reaction Ru(Me-amd)2(CO)2* + O* → Ru(CH3NC(CH2)NCH3)(Me-amd)(CO)2* + OH* on Ru(10-11), Me-amd: N,N'-dimethylacetamidinate by rev-vdW-DF2 (remark: this method missed its lab check; the barrier may be too low, as DFT didn't follow the whole path) => transition-state energy relative to the separately adsorbed reactants 1.20 eV
RhH* + H* -> Rh* + H₂* on rhodium(111) by rev-vdW-DF2 (remark: this method missed its lab check) => transition-state energy relative to the separately adsorbed reactants 0.67 eV